Calculated properties

[LDA] AlCu3Ti2(100) (Cmmm, No. 65), 8.3 Å thin film: magnetic moment per atom = 0.16 μ_B/atom